Simulation summary

| compound | system | functional | remark | isotropic ²⁷Al HFCC [MHz] | b(²⁷Al) = (A∥ − A_iso)/2 [MHz] |
|---|---|---|---|---|---|
| aluminium nitride (AlN) | Sr_Al center, charge +1, spin 1, about Cs symmetry, nucleus: Al with 4 N at 1.87 to 1.90 Å, 4.51 Å from the atom with the most spin, mean of 2 alike | HSE06 | the isotropic part lacks core polarization | 1.85 | 0.80 |
| alpha-aluminum(III) oxide | Si_Al–C_O pair, charge 0, spin 1/2, about C1 symmetry, nucleus: Al with 5 O at 1.86 to 2.04 Å and 1 C at 2.00 Å, 2.0 Å from the atom with the most spin | PBEsol on HSE06 geometries | the isotropic part lacks core polarization | 32.9 | 4.73 |